| crystal | symmetry | method | result |
|---|---|---|---|
| Ag(AsF<sub>6</sub>)<sub>2</sub> | P-1, No. 2 | r2SCAN+rVV10 shifted to the HSE06 gap | RI at 589 nm (41° from the c axis) 1.48; refractive index at 589 nm for light polarized at 21° to b 1.59; RI at 589 nm (49° from the c axis) 1.61 |
| PbIn<sub>2</sub>S<sub>4</sub> | Pnma, No. 62 | r2SCAN shifted to the HSE06 gap | refractive index at 589 nm for light polarized along a 3.32; refractive index n<sub>b</sub> at 589 nm 3.27; refractive index for 589 nm light polarised parallel to the c-axis 3.31 |
| NaTl4In3Br8 | R-3m | r2SCAN+rVV10 shifted to the HSE06 gap | refractive index for 589 nm light polarised normal to the c axis 2.55; refractive index for 589 nm light polarised parallel to the c-axis 2.54 |
| RuBi4I2 | I4/m | r2SCAN+rVV10 shifted to the HSE06 gap | refractive index for 589 nm light polarised normal to the c axis 3.59; refractive index for 589 nm light polarised parallel to the c-axis 4.04 |
| C<sub>7</sub>H<sub>8</sub>Br<sub>2</sub>Pd | Pnma, No. 62 | r2SCAN+rVV10 shifted to the HSE06 gap | refractive index at 589 nm for light polarized along a 2.08; refractive index n<sub>b</sub> at 589 nm 1.89; refractive index for 589 nm light polarised parallel to the c-axis 2.21 |
| C<sub>12</sub>H<sub>12</sub>O<sub>7</sub> | P-1, No. 2 | r2SCAN+rVV10 shifted to the HSE06 gap | RI at 589 nm (37° from the c axis) 1.51; refractive index at 589 nm for light polarized at 33° to b 1.85; refractive index at 589 nm for light polarized at 46° to a 1.96 |
| CoSc2SnO6 | R3 | r2SCAN+U shifted to the HSE06 gap | refractive index for 589 nm light polarised normal to the c axis 2.08; refractive index for 589 nm light polarised parallel to the c-axis 2.03 |
| BaCaSiO4 | P21/m | r2SCAN shifted to the HSE06 gap | refractive index n<sub>b</sub> at 589 nm 1.73; RI at 589 nm (almost normal to the bc plane) 1.74; RI at 589 nm (8° from the c axis) 1.77 |
| Ba<sub>3</sub>Sc(CO<sub>3</sub>)F<sub>7</sub> | Cmcm, No. 63 | r2SCAN shifted to the HSE06 gap | refractive index at 589 nm for light polarized along a 1.60; refractive index n<sub>b</sub> at 589 nm 1.62; refractive index for 589 nm light polarised parallel to the c-axis 1.54 |
| ferrous sulphite (FeSO<sub>3</sub>) | Pnma, No. 62 | r2SCAN+U shifted to the HSE06 gap | refractive index at 589 nm for light polarized along a 1.86; refractive index n<sub>b</sub> at 589 nm 2.00; refractive index for 589 nm light polarised parallel to the c-axis 1.96 |
| Cs2PdPt2S4 | Fmmm | r2SCAN+rVV10 shifted to the HSE06 gap | refractive index at 589 nm for light polarized along a 2.71; refractive index n<sub>b</sub> at 589 nm 2.84; refractive index for 589 nm light polarised parallel to the c-axis 2.88 |
| Sr11(CN2)2N6 | P42/mnm | r2SCAN shifted to the HSE06 gap | refractive index for 589 nm light polarised normal to the c axis 2.76; refractive index for 589 nm light polarised parallel to the c-axis 2.48 |